- NiAs-type AlAs (P6₃/mmc, #194), aluminum-site bismuth, 12.5% Bi doping: v2-sregTM density of states within about 0.4 eV of the Fermi level 0.208 states/eV per atom
- Al4Ni (C2/m): r²SCAN-L density of states within about 0.4 eV of the Fermi level 0.350 states/eV per atom
- RhY₃Ge₃ (P1̄, #2), neutral germanium-site vacancy (next to 1 Ge, 1 Rh and 7 Y), supercell of 28 atoms: HSE03 density of states within about 0.4 eV of the Fermi level 0.530 states/eV per atom
- Pt₆TiMg (P4/mmm, #123), titanium-site tungsten, substituted fraction x = 1/4: DFT-LDA density of states within about 0.4 eV of the Fermi level 0.542 states/eV per atom
- Ag3AsSe4 (P-43m), Cl substituting for Se, 1 in 16: DFT (PBEsol) density of states within about 0.4 eV of the Fermi level 0.420 states/eV per atom
- Sn₂Au₉W (P1, #1), two solute atoms near each other: DFT (PBEsol) density of states within about 0.4 eV of the Fermi level 0.404 states/eV per atom
- beta-Nb₂C: v2-sregTM density of states within about 0.4 eV of the Fermi level 0.478 states/eV per atom
- Al₂Au₄ScMg (R3̄m, #166), neutral magnesium-site vacancy, supercell of 32 atoms: hybrid DFT (HSE06) density of states within about 0.4 eV of the Fermi level 0.319 states/eV per atom
- Au₄SrAs₂ (P4₂/mnm, #136): r²SCAN+D3(BJ)-ATM density of states within about 0.4 eV of the Fermi level 0.255 states/eV per atom
- Ga₃InPSb₃ (R3m, #160), gallium-site tin, substituted fraction x = 1/12: DFT (PBEsol) density of states within about 0.4 eV of the Fermi level 0.167 states/eV per atom
- Mg4YCu (Cmmm), Mn substituting for Mg (site 6 of 6), 1 in 32: DFT (PBEsol) density of states within about 0.4 eV of the Fermi level 0.569 states/eV per atom, spin polarisation near the Fermi level -5.58 %, net spin moment of the cell 3.706 μB, largest spin moment on one atom 3.823 μB
- TiRhCoZn (F-43m): DFT (r2SCAN) density of states within about 0.4 eV of the Fermi level 0.266 states/eV per atom
- Ti6Ru7Al16 (Fm-3m), neutral Al vacancy (13-fold site), 29-atom cell: TM density of states within about 0.4 eV of the Fermi level 0.609 states/eV per atom
- Sn₃La₄ (I4̄3d, #220): DFT-LDA (remark: doubtful: the average over energy may be far from the value at the Fermi level itself, and can even change the other way) density of states within about 0.4 eV of the Fermi level 0.660 states/eV per atom
- Mg₃CaBa₂ (P4/mmm, #123), calcium-site zirconium, 25% Zr doping: DFT (PBEsol) density of states within about 0.4 eV of the Fermi level 0.968 states/eV per atom
- Pt2S2SeTe (P2/m): r²SCAN-L density of states within about 0.4 eV of the Fermi level 0.205 states/eV per atom